Pb₃SeTe₂ [No. 71] / r2SCAN / enthalpy of formation -0.55 eV atom⁻¹
ScMgRbCl₆ [No. 149] / PBEsol / enthalpy of formation -2.11 eV atom⁻¹